Calculated properties

## tetragonal yttrium orthotantalate (I4_1/a)
r²SCAN results
theoretical density: 7.49 g/cm3
formation energy with respect to competing phases: 15 meV/atom
atomization energy per atom: 7.45 eV atom⁻¹
observed: YTaO4 (phase not stated): density 7.5 g/cm³ (Nb-activated phosphor)

## Mn4NiBi4 (P4/mcc)
r²SCAN results
theoretical density: 7.46 g/cm3
formation energy with respect to competing phases: 93 meV/atom
atomization energy per atom: 2.97 eV atom⁻¹
DOS(EF): 0.43 per eV per atom

## Li4Mn2TiSnO8 (P222_1)
r2SCAN+U results
theoretical density: 4.48 g/cm3
formation energy with respect to competing phases: 44 meV/atom

## Na2Sr5Ca4Sn3O4 (Cmmm)
r2SCAN+rVV10 results
theoretical density: 4.13 g/cm3
formation energy with respect to competing phases: 78 meV/atom
atomization energy per atom: 4.10 eV atom⁻¹
DOS(EF): 0.02 per eV per atom

## NaRuO3 (Pnma)
r²SCAN results
theoretical density: 5.38 g/cm3
formation energy with respect to competing phases: 30 meV/atom
atomization energy per atom: 4.56 eV atom⁻¹

## SrSc7In8Te16 (C2/m)
r²SCAN results
theoretical density: 5.58 g/cm3
formation energy with respect to competing phases: 42 meV/atom
atomization energy per atom: 3.68 eV atom⁻¹
DOS(EF): 0.07 per eV per atom

## ordered Cd0.5Zn0.5O (Pna2_1)
r2SCAN+rVV10 results
theoretical density: 6.36 g/cm3
formation energy with respect to competing phases: 58 meV/atom
atomization energy per atom: 3.61 eV atom⁻¹

## CaY3BiSi3O13 (P-3)
r²SCAN results
theoretical density: 5.13 g/cm3
formation energy with respect to competing phases: 10 meV/atom
atomization energy per atom: 6.48 eV atom⁻¹

## Ta3Mo (Fm-3m)
r²SCAN results
theoretical density: 15.33 g/cm3
formation energy with respect to competing phases: 58 meV/atom
atomization energy per atom: 7.44 eV atom⁻¹
DOS(EF): 1.01 per eV per atom

## Bi3Cu3O11 (Pn-3)
r²SCAN results
theoretical density: 8.87 g/cm3
formation energy with respect to competing phases: 167 meV/atom
atomization energy per atom: 3.63 eV atom⁻¹
DOS(EF): 0.14 per eV per atom

## AgAu3V4O16 (P-1)
r²SCAN results
theoretical density: 5.21 g/cm3
formation energy with respect to competing phases: 65 meV/atom
atomization energy per atom: 4.68 eV atom⁻¹

## TlTa7Mo2N10 (Pmn2_1)
r2SCAN+rVV10 results
theoretical density: 13.01 g/cm3
formation energy with respect to competing phases: 68 meV/atom
atomization energy per atom: 7.14 eV atom⁻¹
DOS(EF): 0.07 per eV per atom

## Cu2Ti3O8 (C2/m)
r2SCAN+U+rVV10 results
theoretical density: 4.71 g/cm3
formation energy with respect to competing phases: 89 meV/atom

## gadolinium orthothiophosphate (I4_1/acd)
r²SCAN results
theoretical density: 3.75 g/cm3
formation energy with respect to competing phases: -108 meV/atom
atomization energy per atom: 4.42 eV atom⁻¹

## Pt2ZnAl (P4/mmm)
r²SCAN results
theoretical density: 14.09 g/cm3
formation energy with respect to competing phases: 40 meV/atom
atomization energy per atom: 4.94 eV atom⁻¹
DOS(EF): 0.21 per eV per atom

## NiTi11O24 (Immm)
HSE results
theoretical density: 4.40 g/cm3
formation energy with respect to competing phases: 80 meV/atom